First-principles data

## In$_{2}$ZnCu$_{2}$S$_{5}$ (#8)
r²SCAN+rVV10 results
shear elastic modulus: 28 GPa
Young's modulus E: 74 GPa

## In2SiTe6 (C2/c)
r²SCAN+rVV10 results
shear elastic modulus: 11 GPa
Young's modulus E: 26 GPa

## Zr$_{5}$As$_{2}$Te$_{4}$ (#166)
r²SCAN+D4 results
shear elastic modulus: 31 GPa
Young's modulus E: 78 GPa

## Co$_{6}$Pa$_{2}$B (#225)
DFT-r2SCAN results
shear elastic modulus: 60 GPa
Young's modulus E: 165 GPa